Task: estimate the r2SCAN result for the (010) facet of NaHgAsO4 in No. 63.
Answer: surface energy per unit area 0.30 J/m2

Task: estimate the r2SCAN result for the (10-12) surface of HfBeB in P63/mmc.
Answer: WF 4.18 eV